rock-salt AgBr [Fm-3m], (001) surface, 5.8 Å film / DFT (LDA) (remark: doubtful: it includes the strain energy of another functional's geometry) / specific surface energy: 0.30 J/m2